Ta2Al3In [Fmmm]
functional: HSE06
lowest q = 0 optical phonon frequency ν_opt (minus sign if imaginary): 43.05 cm-1

PbGeSi6 [Amm2]
functional: GFN1-xTB (tight binding)
lowest q = 0 optical phonon frequency ν_opt (minus sign if imaginary): 24.77 cm-1